| Formula | Symmetry | System | Theory | Remark | Result |
|---|---|---|---|---|---|
| Li<sub>2</sub>Sm<sub>2</sub>Si<sub>3</sub> (112) surface | Cmcm | - | r²SCAN | - | surface energy 1.14 J m-2 |
| Tm<sub>4</sub>S<sub>3</sub> | R-3m | - | r2SCAN+D4, for the best-conducting or the mean polarisation | above a zero of ε1 at 3.21 eV that is too damped to count | lowest plasmon energy (best-conducting or mean polarization) 18.21 eV |
| NaCa<sub>3</sub>RuO<sub>6</sub> | R-3c | - | r²SCAN | - | total magnetic moment per atom 0.00 μB/atom |
| PbY2Te4 | P2/m | - | HSE06 | - | calculated bandgap 1.72 eV |
| ZrTe2 | P-3m1 | - | r2SCAN, with independent particles | - | film extinction coefficient at 248 nm 2.18; film refractive index at 248 nm 2.19 |
| Sn<sub>2</sub>O<sub>3</sub> | R-3 | - | r²SCAN | - | formation energy -1.62 eV/atom |
| Bi<sub>2</sub>Te | P-3m1 | - | rev-vdW-DF2 | - | mass density 8.58 g cm⁻³; decomposition energy ΔE<sub>d</sub> (compound minus competing phases) 9 meV atom⁻¹; density of states at the Fermi energy 0.05 per eV per atom |
| Pr2Tb3Ga4 | Pnma | - | r2SCAN+rVV10 | - | formation energy -0.68 eV/atom |
| MnFe3 | Pm-3n | (111) surface | r²SCAN | - | surface energy 2.46 J m-2 |
| CoIn | P6/mmm | - | r²SCAN | - | total magnetic moment per atom 0.80 μB/atom |
| B2 YRh | Pm-3m | (110) surface | r²SCAN | - | E<sub>vac</sub> − E<sub>F</sub> 3.59 eV |
| K3 O6 Sb2 Sm1 | P$\bar{3}$m1 | - | r2SCANh | 4f levels left out | calculated E<sub>g</sub> (direct) 4.30 eV |